DFT results

formula  symmetry  method  result
Ni₃Te₄  C2/m  r²SCAN  imaginary dielectric function ε2 (interband only) at 3 eV 9.4; imaginary dielectric function ε2 (interband only) at 5 eV 5.8
Y₃Pt₄Al₇  C2/m  r²SCAN  imaginary dielectric function ε2 (interband only) at 3 eV 9.6; imaginary dielectric function ε2 (interband only) at 5 eV 8.2
YMg5  P6/mmm  r²SCAN  imaginary dielectric function ε2 (interband only) at 0.5 eV 53; imaginary dielectric function ε2 (interband only) at 0.75 eV 55; imaginary dielectric function ε2 (interband only) at 1 eV 29; imaginary dielectric function ε2 (interband only) at 1.25 eV 26; imaginary dielectric function ε2 (interband only) at 1.5 eV 29; imaginary dielectric function ε2 (interband only) at 2 eV 25
Pd₄CuZn₈  Pmm2  r²SCAN  imaginary dielectric function ε2 (interband only) at 3 eV 9.8; imaginary dielectric function ε2 (interband only) at 5 eV 6.0
NbCo  Pnma  r²SCAN  imaginary dielectric function ε2 (interband only) at 3 eV 25; imaginary dielectric function ε2 (interband only) at 5 eV 13
VFeZn₂  I4/mmm  r²SCAN  imaginary dielectric function ε2 (interband only) at 0.5 eV 62; imaginary dielectric function ε2 (interband only) at 0.75 eV 41; imaginary dielectric function ε2 (interband only) at 1 eV 33; imaginary dielectric function ε2 (interband only) at 1.25 eV 29; imaginary dielectric function ε2 (interband only) at 1.5 eV 25; imaginary dielectric function ε2 (interband only) at 2 eV 20
Y₂AuO₄  I4/mmm  r²SCAN  imaginary dielectric function ε2 (interband only) at 3 eV 0.13; imaginary dielectric function ε2 (interband only) at 5 eV 1.8
ScCo₃B  Pm3̄m  r²SCAN  imaginary dielectric function ε2 (interband only) at 0.5 eV 25; imaginary dielectric function ε2 (interband only) at 0.75 eV 30; imaginary dielectric function ε2 (interband only) at 1 eV 27; imaginary dielectric function ε2 (interband only) at 1.25 eV 27; imaginary dielectric function ε2 (interband only) at 1.5 eV 35; imaginary dielectric function ε2 (interband only) at 2 eV 22
Ce2PbH2  I4/mmm  r²SCAN  imaginary dielectric function ε2 (interband only) at 0.5 eV 24; imaginary dielectric function ε2 (interband only) at 0.75 eV 24; imaginary dielectric function ε2 (interband only) at 1 eV 27; imaginary dielectric function ε2 (interband only) at 1.25 eV 24; imaginary dielectric function ε2 (interband only) at 1.5 eV 22; imaginary dielectric function ε2 (interband only) at 2 eV 18
LaCu2As2O4Se2  C2/m  r²SCAN  imaginary dielectric function ε2 (interband only) at 3 eV 3.8; imaginary dielectric function ε2 (interband only) at 5 eV 4.9
BaRhAs₂  Cmcm  r²SCAN  imaginary dielectric function ε2 (interband only) at 3 eV 7.3; imaginary dielectric function ε2 (interband only) at 5 eV 7.9
ScPtGaAl  Cmc21  r²SCAN  imaginary dielectric function ε2 (interband only) at 3 eV 13; imaginary dielectric function ε2 (interband only) at 5 eV 9.5
Mg₄Zn  I4/m  r²SCAN  imaginary dielectric function ε2 (interband only) at 3 eV 2.8; imaginary dielectric function ε2 (interband only) at 5 eV 0.53
YPd₄AuAl₂  I4/mmm  r²SCAN  imaginary dielectric function ε2 (interband only) at 0.5 eV 39; imaginary dielectric function ε2 (interband only) at 0.75 eV 34; imaginary dielectric function ε2 (interband only) at 1 eV 28; imaginary dielectric function ε2 (interband only) at 1.25 eV 27; imaginary dielectric function ε2 (interband only) at 1.5 eV 30; imaginary dielectric function ε2 (interband only) at 2 eV 17
Ca₂Ru₂C₃  P2₁/c  r²SCAN  imaginary dielectric function ε2 (interband only) at 3 eV 13; imaginary dielectric function ε2 (interband only) at 5 eV 7.3
CeIr₅  P6/mmm  r²SCAN  imaginary dielectric function ε2 (interband only) at 3 eV 15; imaginary dielectric function ε2 (interband only) at 5 eV 9.5
ZrRhSi  Pnma  r²SCAN  imaginary dielectric function ε2 (interband only) at 3 eV 16; imaginary dielectric function ε2 (interband only) at 5 eV 9.7
Sc₃CuGa₂  P3̄m1  r²SCAN  imaginary dielectric function ε2 (interband only) at 0.5 eV 45; imaginary dielectric function ε2 (interband only) at 0.75 eV 15; imaginary dielectric function ε2 (interband only) at 1 eV 13; imaginary dielectric function ε2 (interband only) at 1.25 eV 21; imaginary dielectric function ε2 (interband only) at 1.5 eV 24; imaginary dielectric function ε2 (interband only) at 2 eV 20
Ni2Si  Cmcm  r²SCAN  imaginary dielectric function ε2 (interband only) at 3 eV 8.8; imaginary dielectric function ε2 (interband only) at 5 eV 7.7
La2ZnAl  Pmm2  r²SCAN  imaginary dielectric function ε2 (interband only) at 3 eV 13; imaginary dielectric function ε2 (interband only) at 5 eV 5.7
Sr2CoPtN  P4/mmm  r²SCAN  imaginary dielectric function ε2 (interband only) at 0.5 eV 17; imaginary dielectric function ε2 (interband only) at 0.75 eV 20; imaginary dielectric function ε2 (interband only) at 1 eV 23; imaginary dielectric function ε2 (interband only) at 1.25 eV 15; imaginary dielectric function ε2 (interband only) at 1.5 eV 13; imaginary dielectric function ε2 (interband only) at 2 eV 18
Mg₃Ni₂RhIn₃  P6̄2m  r²SCAN  imaginary dielectric function ε2 (interband only) at 3 eV 21; imaginary dielectric function ε2 (interband only) at 5 eV 5.9
Ca₂Au₅Zn₄  Immm  r²SCAN  imaginary dielectric function ε2 (interband only) at 3 eV 5.3; imaginary dielectric function ε2 (interband only) at 5 eV 5.1
HoRhIn  P6̄2m  r²SCAN  imaginary dielectric function ε2 (interband only) at 3 eV 14; imaginary dielectric function ε2 (interband only) at 5 eV 7.1